Computed values

## orthorhombic CdK₂O₂ in Pbcn, No. 60, F_{O}, growth conditions giving the lowest defect formation energy
r2SCAN with HSE06 band edges results
remark: further charges may be stable
ΔH_f (E_F = E_VBM + E_g/2): 0.34 eV